Calculated properties

At the HSE06 level, Be on C's site next to Si on C's site in C (Fd-3m) (charge -1, spin 1/2, about C3v symmetry, nucleus: C with 3 C at 1.52 Å and 1 Si at 1.75 Å, 1.75 Å from the atom with the most spin, mean of 3 alike) shows a smallest-magnitude principal component of the carbon-13 HFC tensor of 7.32 MHz, an A(¹³C) principal value (second largest in magnitude) of 7.39 MHz, a largest-magnitude principal value of the ¹³C hyperfine tensor of 14.1 MHz and a core-polarization contribution to the ¹³C isotropic hyperfine coupling constant of -1.30 MHz.
At the HSE06 level, Al on Si's site next to Be on Si's site in 4H-SiC (P63mc) (4H polytype, charge 0, spin 1/2, on the hexagonal site of Si and the quasi-cubic site of Si, about Cs symmetry, nucleus: C with 1 Be at 1.80 Å and 3 Si at 1.87 to 1.89 Å, 3.16 Å from the atom with the most spin) (remark: the ground state is unsure; may be spin-contaminated; rough, as it's sensitive to the k-mesh) shows a smallest-magnitude principal component of the carbon-13 HFC tensor of 6.28 MHz, an A(¹³C) principal value (second largest in magnitude) of 16.1 MHz, a largest-magnitude principal value of the ¹³C hyperfine tensor of 32.5 MHz and a core-polarization contribution to the ¹³C isotropic hyperfine coupling constant of -12.9 MHz.